DFT results

elpasolite Rb2KScF6 (Fm-3m) by r2SCAN meta-GGA => net magnetization 0.00 Bohr magnetons per atom
TlAgMn2Te4 (I-4, #82) by r²SCAN+rVV10 => formation energy per atom -0.32 eV/atom
CaCoTc2O6 (Pc, #7) by r²SCAN+U => formation energy per atom -1.99 eV/atom
Fe2CrSe4 (P-1, #2) by r2SCAN meta-GGA => density ρ 5.78 g/cm3, atomisation energy per atom 3.76 eV/atom
Li4Sc5Pd4 (I4/mmm, #139) by DFT (PBE) => net magnetization 0.00 Bohr magnetons per atom
Fe5O8 (C2/m, #12) by r2SCAN meta-GGA => calculated Eg^dir 0.26 eV
EuV2As2 (I4/mmm, #139) by DFT (PBE) => net magnetization 1.35 Bohr magnetons per atom
NaCuMn3Se4 (Cm) by r2SCAN meta-GGA => max. atomic moment 4.17 Bohr magnetons, magnetic polarization J 0.00 T, energy of the lowest non-ferromagnetic order relative to the ferromagnetic state -200 meV per magnetic atom
Cs2HgMnCl6 (P4/mbm) by r2SCAN meta-GGA => V/N 29.4 Å³/atom
RbKBr2 (R-3m, #166) by r2SCAN meta-GGA => ion-clamped dielectric constant (r²SCAN) 2.47
Ho3S4 (I-43d, #220) by DFT (PBE) => V/N 20.2 Å³/atom
Rb2PtBr5 (P4/mmm, #123) by r²SCAN+rVV10 => net magnetization 0.00 Bohr magnetons per atom
VCl2 (Pmma, #51) by HSE06 hybrid DFT => max. atomic moment 2.38 Bohr magnetons, magnetic polarization J 0.00 T
W2RuB2 (Cmmm) by r2SCAN meta-GGA => shear modulus G 173 GPa, Young's modulus of elasticity 443 GPa
CaFe3Co2 (P6/mmm, #191) by r2SCAN meta-GGA => density ρ 6.10 g/cm3, atomisation energy per atom 4.17 eV/atom, total DOS at the Fermi energy 0.497 per eV per atom
MgZnC (F-43m) by r2SCAN meta-GGA => density ρ 4.67 g/cm3, decomposition energy (negative if stable) 377 meV per atom, atomisation energy per atom 3.30 eV/atom